mBEEF gives tin monoxide [Cmce, no. 64] an average electron effective mass of 0.33 m₀.

DFT (LDA) predicts that BiAlB2O6 [C2, no. 5] (+2.25% shear strain between [100] and [010]) has an average electron effective mass of 0.84 m₀.

rVV10 gives CB4Cl6O [R3m] (+3% shear strain between [0001] and [11-20]) (remark: doubtful: the result may have an error that comes from the set-up or the analysis) an average electron effective mass of 2.68 m₀.

DFT (LDA) gives Tl2Ti2O7 [C2/m, no. 12] an average electron effective mass of 0.77 m₀.